P diffusion along the coincidence interface of Ir(111) with Si-terminated 3C-SiC(111), 4:3 supercell match, relative rotation 30°, with the strain (1.9% and 1.9%) applied to SiC; r2SCAN meta-GGA (remark: this method missed its lab check; an idealized interface); Q along [-101] (formation + migration) 2.93 eV; Q along [1-21] (formation + migration) 2.93 eV; minimum activation energy over directions, referenced to bulk diffusion 0.80 eV; difference between grain-boundary and bulk activation energies plus segregation energy (lowest-barrier direction) -0.68 eV
interstitial fluorine just below the silicon-terminated (10-12) surface of TaSi2, most favorable subsurface site in the 2.15–4.3 Å depth range for the most weakly adsorbed atom at a coverage of 4.9 F atoms per nm² (5 per supercell), the rest left on the surface; rev-vdW-DF2 (remark: a host atom moved far off its site); vertical offset of F above the highest atoms of the clean substrate -3.56 Å; shortest F–Si distance 1.78 Å; minimum separation between this F and the remaining F adatoms 5.31 Å; QTAIM charge of F -0.94 e